DFT results

OZn by HSE06@PBE => computed band gap 2.45 eV [expt.: band gap 3.2 eV (wurtzite)]
ordered GaP₀.₂₅As₀.₅Sb₀.₂₅ [Amm2] by DFT (PBE) => formation energy -0.27 eV per atom
NaO₃Ta [Amm2] by HSE06@PBE => computed band gap 4.15 eV [expt.: NaO3Ta (orthorhombic perovskite, Pnma): band gap 4.0 eV]
SbScSeTe₂, freestanding sheet, parallel bilayer, Se-on-Te stacking by PBE+D3(BJ) => bilayer binding energy 0.251 J m⁻²